{"compound": "amorphous HfO2 with 6.7×10¹⁴ OH/cm²", "system": "reaction O-H* + HfCpCl3 → O-Hf(C5H5)Cl2* + HCl (HfCpCl3 = trichloro(cyclopentadienyl)hafnium) at a full inhibitor layer of acetic acid (bound by AcOH + OH* → C2H3O2* + H2O; 6.7 per nm²), less one molecule per cell,, 10 Pa gas pressure, 1.19 nm² cell", "method": "transition-state theory on ωB97M-V//r2SCAN+rVV10", "remark": "not checked against measurements; a surface atom is drawn up, over an unknown barrier; from a constrained structure, not a true saddle; one patch of a glass that a learned potential made; with estimated vibrations", "log10 of the forward rate constant from the adsorbed state (s⁻¹) at 250 °C": -10.5}
{"compound": "clean Co(0001) surface versus an a-SiO2 surface with 4.1 OH groups per nm²", "system": "initial uptake of bis(cyclopentadienyl)dimethylhafnium with no inhibitor, precursor partial pressure 10 Pa", "method": "transition-state theory on optB88-vdW//r2SCAN+rVV10 (no better than guessing on published processes)", "remark": "r2SCAN+rVV10 missed its lab check on sticking probabilities; first steps on ideal surfaces, not a film's selectivity; one patch of a glass that a learned potential made; the slab has a lower form; this approach missed its lab check on selectivity; uptake on Co(0001) may be too high", "decadic logarithm of the uptake rate ratio r(Co(0001))/r(SiO2) at 150 °C": 0.0, "decadic logarithm of the uptake rate ratio r(Co(0001))/r(SiO2) at 250 °C": 0.0, "decadic logarithm of the uptake rate ratio r(Co(0001))/r(SiO2) at 350 °C": -0.2}
{"compound": "clean Ru(0001)", "system": "reaction HfCl4 → HfCl4* (between the inhibitors) at a full inhibitor layer of (dimethylamino)dimethyl(octyl)silane (bound by SiMe2(nOct)(NMe2) → SiC12H28N* + ½ H2; 1.9 per nm²), simulation cell cross-section 1.57 nm²", "method": "r2SCAN+rVV10", "remark": "not checked against measurements; the inhibitors move aside, over an unknown barrier; the top may be a constrained point on the way into the layer", "energy of the transition state with respect to the separated reactants [eV]": -0.53, "reaction barrier from the adsorbed state [eV]": 0.05}
{"compound": "amorphous RuO2 film on Ru(0001) bearing 3.8 OH/nm² (model of the native oxide on Ru)", "system": "reaction O-H* + Ru(EtCp)2 → O-Ru(EtCp)* + EtCpH (Ru(EtCp)2 = bis(ethylcyclopentadienyl)ruthenium) at a full inhibitor layer of acetylacetone (enol) (bound by Hacac + OH* → C5H7O2* + H2O; 2.5 per nm²), less one molecule per cell,, simulation cell cross-section 1.57 nm²", "method": "optB88-vdW//r2SCAN+rVV10", "remark": "not checked against measurements; from a constrained structure, not a true saddle; its electronic state is in doubt; one patch of a glass that a learned potential made", "energy of the transition state with respect to the separated reactants [eV]": 0.75, "reaction barrier from the adsorbed state [eV]": 2.29, "shift of the transition-state energy by the inhibitor, inhibited less uninhibited surface, each at its best site [eV]": 0.66}
{"compound": "bare TiN(100)", "system": "reaction C6H5S* + H2 → PhSH + H* at a full inhibitor layer of benzenethiol (bound by PhSH → C6H5S* + ½ H2; 2.8 per nm²), 1.78 nm² cell, gas at 10 Pa", "method": "transition-state theory on optB88-vdW//r2SCAN+rVV10", "remark": "r2SCAN+rVV10 missed its lab check on layers' densities and losses", "Arrhenius activation energy referenced to the adsorbed state at 250 °C [eV]": 0.91, "log10 of the forward rate constant from the adsorbed state (s⁻¹) at 250 °C": 3.9, "log kb (base 10, backward reaction, s⁻¹) at 250 °C": 12.3, "log10 of the reaction probability at 250 °C": -19.3}
{"compound": "bare Cu(111)", "system": "reaction Hf(NMe2)4 → Hf(NMe2)3* + NMe2* (Hf(NMe2)4 = tetrakis(dimethylamido)hafnium) at a full inhibitor layer of octylphosphonic acid (bound by OctPO3H2 → PC8H18O3* + ½ H2; 5.4 per nm²), less one molecule per cell,, 1.48 nm² cell, gas at 10 Pa", "method": "transition-state theory on rev-vdW-DF2//r2SCAN+rVV10", "remark": "not checked against measurements; a surface atom is drawn up, over an unknown barrier; from a constrained structure, not a true saddle; its electronic state is in doubt; the final products' energy is unknown; the inhibitors move aside, over an unknown barrier; the reference layer relaxed to a lower form; with estimated vibrations", "log10 of the site-normalized net reaction rate in s⁻¹ at 150 °C, with competing channels neglected": -60.1, "log10 of the site-normalized net reaction rate in s⁻¹ at 250 °C, with competing channels neglected": -49.6, "log10 of the site-normalized net reaction rate in s⁻¹ at 350 °C, with competing channels neglected": -42.5}
{"compound": "amorphous SiO2 with 4.1×10¹⁴ OH/cm²", "system": "reaction [C2F3O2]* + HfCp(NMe2)3 → NMe2* + [C2F3O2]Hf(C5H5)(NMe2)2 (HfCp(NMe2)3 = (cyclopentadienyl)tris(dimethylamido)hafnium) at a full inhibitor layer of CF3COOH (bound by CF3COOH + OH* → C2O2F3* + H2O; 3.4 per nm²), less one molecule per cell,, simulation cell cross-section 1.45 nm²", "method": "r2SCAN+rVV10", "remark": "not checked against measurements; one patch of a glass that a learned potential made; the slab has a lower form", "energy of the transition state with respect to the separated reactants [eV]": 0.72, "reaction barrier from the adsorbed state [eV]": 1.52, "reaction energy to the adsorbed products, relative to the separated reactants [eV]": -1.50, "reaction energy between isolated reactants and isolated products [eV]": -0.82}
{"compound": "clean W(110)", "system": "reaction C9H13O3Si* + H2O → SiPh(OMe)3 + OH* at a full inhibitor layer of trimethoxy(phenyl)silane (bound by SiPh(OMe)3 → SiC9H13O3* + ½ H2; 1.3 per nm²), simulation cell cross-section 1.48 nm²", "method": "optB88-vdW//r2SCAN+rVV10", "remark": "r2SCAN+rVV10 missed its lab check on layers' densities and losses; a higher saddle may lie on the way; crowded by its periodic images; includes a rearrangement of the surface; some of the layer's molecules broke further as it was packed", "reaction barrier from the adsorbed state [eV]": 0.91}
{"compound": "amorphous Al2O3 with 7.2 OH per nm²", "system": "MoO2Cl2 adsorbed on a full inhibitor layer of (dimethylamino)dimethyl(3,3,3-trifluoropropyl)silane (bound by SiMe2(C2H4CF3)(NMe2) + H* → SiC5H10F3* + C2H7N; 1.8 per nm²), less one molecule per cell,, 1.11 nm² cell, gas at 10 Pa", "method": "transition-state theory on r2SCAN+rVV10", "remark": "not checked against measurements; one patch of a glass that a learned potential made; the slab has a lower form; with estimated vibrations", "lg θeq for molecular adsorption at 400 °C, with no reactions considered": -2.3}
{"compound": "Si0.5Ge0.5(100) with OH on the Si end and H on the Ge end of each dimer, placed on alternate sides of the row", "system": "reaction O-H* + MoF6 → O-MoF5* + HF, simulation cell cross-section 1.22 nm²", "method": "r2SCAN+rVV10", "remark": "one random arrangement of the alloy", "dTS(H–F) of the bond formed in the reaction [Å]": 1.14, "dTS(Mo–O) of the bond formed in the reaction [Å]": 2.13, "O–H separation at the saddle point for the bond that breaks [Å]": 1.19, "Mo–F separation at the saddle point for the bond that breaks [Å]": 2.14, "minimum possible magnitude of the transition state's imaginary frequency [cm-1]": 415, "zero-point correction to the activation energy measured from the separated reactants [eV]": -0.06}
{"compound": "bare Mo(110)", "system": "MoF6 adsorbed on a full inhibitor layer of aniline (bound by aniline → C6H6N* + ½ H2; 2.6 per nm²), 1.54 nm² cell, gas at 10 Pa", "method": "transition-state theory on r2SCAN+rVV10", "remark": "not checked against measurements; each molecule is taken to wait as the bound ion; the adsorbed precursor is ionized, so this holds only at about one per cell; with estimated vibrations", "lg θeq for molecular adsorption at 400 °C, with no reactions considered": 0.0}
{"compound": "Si(100)-(2×1), with one H on each dimer atom, carrying the product of Si-H* + Ru(C6H6)(chd) → Si-Ru(C6H6)(chd·H)*", "system": "H2 adsorbed, simulation cell cross-section 1.18 nm²", "method": "ωB97M-V//r2SCAN+rVV10", "remark": "not checked against measurements", "molecular adsorption energy (negative if bound) [eV]": -0.11}
{"compound": "amorphous Si3N4 with 4.3 F and 4.3 NH per nm²", "system": "reaction F* + Hf(MeCp)2Me(OMe) → OMe* + Hf(MeCp)2MeF (Hf(MeCp)2Me(OMe) = methoxo(methyl)bis(methylcyclopentadienyl)hafnium), 1.16 nm² cell", "method": "optB88-vdW//r2SCAN+rVV10", "remark": "not checked against measurements; its edge-sharing tetrahedra may be unusually reactive; one patch of a glass that a learned potential made; the slab has a lower form", "reaction energy to the adsorbed products, relative to the separated reactants [eV]": -1.37, "reaction energy between isolated reactants and isolated products [eV]": -0.29, "gaseous product desorption energy [eV]": 1.08}
{"compound": "wurtzite-type CoO(0001) surface with a bridging OH coverage of 5.7 nm⁻² (model of the native oxide of Co)", "system": "reaction O-H* + Mo(C6H6)2 → O-Mo(C6H6)(C6H6·H)*, simulation cell cross-section 1.40 nm²", "method": "HSE06-D3(BJ)//r2SCAN+rVV10", "remark": "r2SCAN+rVV10 missed its lab check on barriers; a lower path may exist", "reaction barrier from the adsorbed state [eV]": 1.85}
{"compound": "clean Co(0001)", "system": "reaction Hf(OiPr)4 → Hf(OiPr)3* + OiPr* (Hf(OiPr)4 = tetraisopropoxohafnium), simulation cell cross-section 1.47 nm²", "method": "RPBE//r2SCAN+rVV10", "remark": "not checked against measurements", "ΔE, separated reactants → adsorbed products, annealed surface [eV]": 0.78}
{"compound": "Cu2O(100) with 5.6 bridging OH per nm² (a model of copper's native oxide)", "system": "reaction O-H* + Ru(EtCp)2 → O-Ru(EtCp)* + EtCpH (Ru(EtCp)2 = bis(ethylcyclopentadienyl)ruthenium), 1.43 nm² cell, gas at 10 Pa", "method": "transition-state theory on rev-vdW-DF2//r2SCAN+rVV10", "remark": "this method missed its lab check on sticking probabilities", "log10 of the forward rate constant from the adsorbed state (s⁻¹) at 250 °C": -7.1}